DFT results

Within GGA-PBEsol, Zr$_{5}$Ge$_{3}$ in P6$_{3}$/mcm, hexagonal (+2% [0001] uniaxial strain) is found to have a calculated band gap of 0.00 eV. When unstrained Zr5Ge3 (P63/mcm) is measured, the band gap is 0 eV (metallic, no gap).
Within rev-vdW-DF2, B$_{2}$Te$_{3}$ in R-3c, rhombohedral is found to have a cell volume per atom of 26.9 Å^3/atom.
BaCrO$_{2}$ in P4/mmm, tetragonal ((001) biaxial strain, ε = -1%) was studied in GGA-PBE, where its net magnetization equals 0.00 μB/atom.
Within PBE+SOC, rhombohedral Sb ((0001) biaxial strain, ε = +1%) (remark: doubtful) is found to have a near-Fermi-level density of states (DOS, window half-width ≈ 0.2 eV) of 0.084 states/eV per atom.